Simulation summary

Task: estimate the AM05+U result for monoclinic Ti4S3O3 (space group C2).
Answer: spin polarisation near the Fermi level 39.77 % and max. atomic spin moment ms 0.784 μB

Q: What does r2SCAN meta-GGA give for tetragonal Ni2RuIrSi2 (space group P4mm)?
A: The spin polarisation near the Fermi level is -36.15 % and the max. atomic spin moment ms is 1.037 μB.

Q: What does MS-PBEl give for Mn2CoSn (space group F-43m) (remark: doubtful: the run may have ended in a false, metastable or unconverged electronic or spin state)?
A: The spin polarisation near the Fermi level is -43.27 % and the max. atomic spin moment ms is 3.711 μB.

Q: What does AM05 give for trigonal CrAu2O2 (space group P-3m1) (+1% (0001) biaxial strain)?
A: The spin polarisation near the Fermi level is 87.42 % and the max. atomic spin moment ms is 2.209 μB.

Task: estimate the r2SCAN meta-GGA result for Cu2Sb-type manganese aluminum germanide (space group P4/nmm) (uniaxial strain ∥ [001]: +2%, transverse dimensions constant) (remark: doubtful: two programs disagree under PBEsol).
Answer: spin polarisation near the Fermi level 47.73 % and uniaxial tensile stress (negative in compression) 4.728 GPa

Q: What does DFT (PBEsol) give for tetragonal La2TmO4I (space group P4/mmm)?
A: The spin polarisation near the Fermi level is -99.99 % and the max. atomic spin moment ms is 1.807 μB.

Task: estimate the HSE06 hybrid DFT result for cubic ZnRuBa2O6 (space group Fm-3m) (+2% uniaxial deformation along [111]) (remark: not the ground state).
Answer: spin polarisation near the Fermi level 100 %

Q: What does WC give for trigonal AlInEuGe2 (space group P3m1)?
A: The spin polarisation near the Fermi level is 80.03 % and the max. atomic spin moment ms is 6.699 μB.

Q: What does DFT (PBEsol) give for Eu4STe3 (space group C2/m)?
A: The spin polarisation near the Fermi level is 94.91 % and the max. atomic spin moment ms is 6.806 μB.

Q: What does r²SCAN-L give for cubic AgNi7 (space group Fm-3m)?
A: The spin polarisation near the Fermi level is -76.77 % and the max. atomic spin moment ms is 0.671 μB.